Computed values

According to RPBE//r2SCAN+rVV10, the reaction OH(surface) + HCl(g) → Cl(surface) + H2O(g) on α-quartz SiO2(10-10) with 7.6 vicinal silanols per nm², after replacing 5.3 OH per nm² by Cl (1.31 nm² cell) (remark: not checked against measurements) has a mean reaction energy (from zero up to this coverage) of 0.48 eV and a mean reaction energy (from 2.3 per nm² up to this coverage) of 0.46 eV. According to DD-PBE0 on HSE06 geometries, Cr at the Ge position in tetragonal germanium dioxide (charge -1, spin 3/2, about D2h symmetry, nucleus: Cr with 6 O at 1.94 to 1.97 Å, part of the defect and with the most spin) (remark: not checked against measurements) has a quadrupole coupling eQVzz/h of ⁵³Cr of 4.99 MHz. At the PBE0-D3(BJ)/SMD//B3LYP-D4 level, aqueous Zr-O scission with OH⁻ as the etching species (Zr(OH)3-OZr(OH)3 cluster for ZrO2) (6 further explicit waters, etchant at 1 mol/L, hydrolysis) (remark: this method missed its lab check; includes the metal's uptake of water; the metal may hold too few waters; forms with a further bridge, which can be much lower, were left out) shows a Gibbs energy of the reactant complex relative to the separated reactants (25 °C) of -96.8 kJ/mol, a Gibbs energy of the transition state relative to the separated reactants (Zr-O breaks, 25 °C) of -59.5 kJ/mol and a Gibbs energy of the product complex relative to the separated reactants (25 °C) of -80.7 kJ/mol. At the ωB97M-V/C-PCM//B3LYP-D4 level, the aqueous cleavage of the Si-C bond of SiF3-C2H5 (a cluster model of a low-k film, as made or after a plasma) by F⁻ (3 further explicit waters, etchant at 1 mol/L, associative path) (remark: this method missed its lab check) shows a Gibbs energy barrier at 25 °C (largest rise from the reactants or any minimum reached first, even off the path) of 124.4 kJ/mol and a log10 of the Eyring rate per bond in s⁻¹ (25 °C, 1 mol/L of etchant) of -9.0. According to r2SCAN, an unsupported 0.66-nm-thick nanosheet with (112) faces, made of NbP (niobium phosphide) [I41md] (6 atomic layers, unlike faces with the top one Nb-terminated, with 3.4 Cl atoms/nm² adsorbed in an ordered layer on the top face) (remark: magnetic here, unlike the bulk, perhaps spuriously; functionals differ widely on its moments) has a density of states at the Fermi level (per atom of the conductor) of 0.524 states/(eV atom). At the r2SCAN level, C at an interstitial site in CoTi [Pm-3m] (most stable site, C next to 2 Co and 4 Ti) (remark: run without spin, though r2SCAN and PBEsol would make the crystal ferromagnetic) shows a vibrational energy ħω of C in the fixed host (lowest of three modes) of 77 meV, a vibrational energy ħω of C in the fixed host (middle of three modes) of 77 meV and a vibrational energy ħω of C in the fixed host (highest of three modes) of 86 meV. According to HSE06 ΔSCF on r2SCAN+rVV10 geometries, a Zr atom (bonded to 4 N, and to 2 O of the surface) of intact adsorbed Zr(NEtMe)4 on hydroxyl-covered monoclinic ZrO2(-111) with a bridging OH density of 4.5 × 10¹⁴ cm⁻² (coverage 0.75 per nm²) (remark: its lab check passed, but had no case like this; a bond of the surface opens; less sure for a transition metal in a compound) has a core-level Zr 3d5/2 binding-energy shift (relative to the substrate's own line) of -0.38 eV. At the transition-state theory on PBEsol with r2SCAN+rVV10's prefactor level, an iron adatom on zinc (0001) (remark: the same calculation in r2SCAN+rVV10 missed its lab check on barriers; only a scale, as the barrier is under 3 kT) shows a rate per path of hopping in the easiest direction (400 °C) of 1.9e+11 s⁻¹. At the HSE06 on r2SCAN geometries level, an O atom (bonded to 2 In and 2 Zn; 3.53 Å from the defect) at an O vacancy holding two H (charge +2; as one H on metal and a hydroxyl; the missing O was bonded to 4 Zn; nearest metals Zn at 1.9 Å, Zn at 1.9 Å, Zn at 2.0 Å, Zn at 2.0 Å and Ga at 3.6 Å) in amorphous multicomponent oxide with In, Ga and Zn cations in a mole ratio of 5:1:6 (remark: such values missed their lab check; a learned potential made the glass) shows a quadrupole coupling C_Q of ¹⁷O of -2.08 MHz. At the ωB97M-V/SMD//B3LYP-D4 with no outer waters level, the aqueous species Ru(C2H8N2)3³⁺ (octahedral, doublet, ligand bound by 6 amine N; ligand, in any protonation state: ethylenediamine) shows a lowest Wiberg bond order from Ru to the ligand's amine N of 0.40 and a highest Wiberg bond order from Ru to the ligand's amine N of 0.41. According to r2SCAN, the Ia-3 phase of In2O3 with selenium incorporated at 3.12% of its indium sites (9.5×10²⁰ dopants per cm³) (periodic array of neutral dopants, site beside 6 O, at the undoped r2SCAN lattice, site symmetry 1, no spin-orbit coupling) (remark: not checked against measurements; another form is close in energy, and other methods may prefer it) has a band velocity relative to the undoped band's (corrected for the array's band folding, at the Fermi surface) of 0.94, a spectral weight kept by the unfolded band (at the Fermi surface) of 90 %, a share of the band on Se (at the Fermi surface) of 1.4 % and a share of the band on the replaced atom before doping (at the Fermi surface) of 1.7 %. According to optB88-vdW//rev-vdW-DF2, the reaction Cu(hfac)(cod)(g) + 18/5 H2O(g) → Cu(s) + cod(g) + 14/5 CO2(g) + 11/10 C2H2(g) + 6 HF(g) (cod: 1,5-cyclooctadiene, hfac: hexafluoroacetylacetonate) (remark: this method missed its lab check, putting depositions too far uphill) has an electronic reaction energy of 0.68 eV, a reaction free energy with each gas at 1 bar (200 °C) of -4.22 eV, a reaction free energy with each gas at 1 bar (300 °C) of -5.16 eV and a reaction free energy with each gas at 1 bar (400 °C) of -6.10 eV. According to PBEsol on HSE06 geometries, a complex of Mg at the Al position and C at the O position in α-alumina (charge -1, spin 1, about C1 symmetry, nucleus: O with 4 Al at 1.85 to 2.00 Å, 2.66 Å from the atom with the most spin) has an isotropic ¹⁷O hyperfine coupling a of -9.07 MHz, an axial ¹⁷O hyperfine coupling b (A∥ = a + 2b) of -4.10 MHz, a quadrupole coupling eQVzz/h of ¹⁷O of 2.37 MHz and a net spin on the atom (in its Voronoi cell) of 0.051 electrons. At the HSE06 level, interstitial H close to the interface of HfO2 on the Ga-terminated (001) surface of GaAs (2.5 Å into the GaAs from interface 2, the lower cation-terminated (001) face of GaAs against HfO2, bonded to 1 As at charge +1, bonded to 1 Ga at charge -1) (remark: one site in one model) shows a net spin moment (charge state +1) of 0.00 μB, a length of the H atom's shortest bond, to As (charge state +1) of 1.532 Å and an intrinsic atomic orbital (IAO) charge of the H atom (charge state +1) of -0.04 e. According to r2SCAN molecular dynamics, a recoiling W atom in WS2 (2H polytype, bonded to 6 S, 150-atom cell at 0 K, at r2SCAN+rVV10's lattice, kicked about 3° off [10-10], 65° from pointing at a bonded neighbour, on a line that passes 1.4 Å from the W atom 2.8 Å ahead, one trajectory after a recoil of 35.7 eV) has a potential energy over the perfect crystal's (at 96.46 fs) of 27.68 eV, a potential energy over the perfect crystal's (at 144.02 fs) of 27.98 eV, a potential energy over the perfect crystal's (at 213.03 fs) of 22.24 eV, a potential energy over the perfect crystal's (at 317.05 fs) of 21.79 eV, a potential energy over the perfect crystal's (at 470.63 fs) of 20.57 eV and a potential energy over the perfect crystal's (at 707.81 fs) of 21.68 eV. According to LAK on r2SCAN geometries, an In atom (bonded to 6 O; to 5 O without the defect; 3.32 Å from the defect) at an O vacancy holding one H (charge -1; as H on metal; the missing O was bonded to 2 In and 1 Ga; nearest metals In at 1.6 Å, In at 2.1 Å, Ga at 2.4 Å, Zn at 3.6 Å and In at 3.9 Å) in amorphous multicomponent oxide with In, Ga and Zn cations in a mole ratio of 10:1:1 (remark: such values missed their lab check, which had only other elements; a learned potential made the glass; it may ionize in a larger cell; metals trap two of the electrons, and in HSE06 such forms are almost never as stable as charge +1) has a quadrupole coupling C_Q of ¹¹⁵In of -146 MHz. According to r2SCAN on r2SCAN+rVV10 geometries, an F atom (no bond to the surface; accepting 3 H bonds from O) of reacted HF (split into F (with no bond to the surface) and H (on O)) on AlN(0001) surface with 3/4 of the topmost Al atoms terminated by OH and the remaining 1/4 by H2O (coverage 1.00 per nm²) (remark: the slab has an unscreened polarization field; the surface is metastable, as it has a lower form; other products may be lower) has a Bader charge of F (ground state) of -0.78 e, a Bader charge of F (with the core hole, counting its charge) of 0.01 e and an adsorbate's gain of Bader electrons with the core hole (which overstates the charge transfer) of 0.21. At the PBEsol ΔSCF on r2SCAN+rVV10 geometries level, a Ru atom (bonded to 6 C, and to 4 Ir of the surface) of intact adsorbed RuCp2 on bare Ir(111) (coverage 0.98 per nm²) (remark: its lab check passed, but had no case like this; partly dissociated, with a bond stretched by over 18%; its calibration, in a metal, may not carry over; at best metastable, as a reacted form is lower; less sure for a transition metal in a compound) shows a core-level Ru 3d5/2 binding energy (from the Fermi level, calibrated to one measured line) of 279.88 eV. At the r2SCAN molecular dynamics level, a primary knock-on tungsten atom in WSe2 (tungsten diselenide) (2H polytype, bonded to 6 Se, 150-atom cell at 0 K, at r2SCAN+rVV10's lattice, kicked about 3° off [0001], 48° from pointing at a bonded neighbour, on a line that passes 0.2 Å from the Se atom 4.9 Å ahead, one trajectory after a recoil of 17.2 eV) shows a potential energy over the perfect crystal's (at 97.23 fs) of 13.33 eV, a potential energy over the perfect crystal's (at 141.22 fs) of 11.84 eV, a potential energy over the perfect crystal's (at 211.38 fs) of 12.81 eV, a potential energy over the perfect crystal's (at 316.38 fs) of 12.09 eV and a potential energy over the perfect crystal's (at 473.88 fs) of 11.60 eV. At the HSE06 level, a complex of Zr at the Hf position and In at the Hf position in monoclinic hafnium oxide (charge 0, spin 1/2, about C1 symmetry, nucleus: O with 2 Hf at 2.07 to 2.11 Å, 1 O at 2.33 Å and 1 In at 2.49 Å, with the most spin) shows a net p spin on the atom (in its PAW sphere) of 0.530 electrons. At the PBEsol on HSE06 geometries level, vanadium (V, which isn't a vacancy) on Si's site in Si2N2O [Cmc21] (charge 0, spin 1/2, about C1 symmetry, nucleus: Si with 1 O at 1.62 Å and 3 N at 1.70 to 1.73 Å, 3.01 Å from the atom with the most spin) shows a net spin on the atom (in its Voronoi cell) of 0.005 electrons. At the B3LYP-D4/C-PCM level, the second transition state in the aqueous oxidation of the Si-Si bond of Si(SiH3)(SnH3)(OH)-SiH3 (a cluster model of SiGeSn) by H2O2 (3 further explicit waters, etchant at 1 mol/L, multistep oxidation; at this point: Si-O forms, Si-Si breaks, O-O breaks and 2 H transfers) shows a Si-Si distance (bond to the leaving group) of 2.442 Å and a magnitude of the imaginary frequency of 483 cm-1. At the optB86b-vdW level, a bilayer of GaSe-type Ga2SSe (Se-Ga-Ga-S from the bottom) on HfS2 in AbC AbbA stacking (sites lettered from the bottom, anions in capitals, strained to a common lattice) (remark: not checked against measurements) shows an electrostatic potential step (vacuum above minus below) of -196.7 mV, an interlayer shear mode of rigid layers of 15.4 cm-1 and an interlayer breathing mode of rigid layers of 29.5 cm-1. According to ωB97M-V//ωB97X-D3(BJ), gas-phase ligand exchange between Ni(CH2CHCH2)2 and Ga(CH3)3 to form Ni(CH2CHCH2)(CH3) and Ga(CH2CHCH2)(CH3)2 (remark: not checked against measurements) has a reaction enthalpy at 298 K of 144.8 kJ/mol, a Gibbs energy of reaction at 100 °C and 1 bar of 128.5 kJ/mol, a Gibbs energy of reaction at 200 °C and 1 bar of 124.4 kJ/mol, a Gibbs energy of reaction at 300 °C and 1 bar of 120.3 kJ/mol and a Gibbs energy of reaction at 400 °C and 1 bar of 116.2 kJ/mol.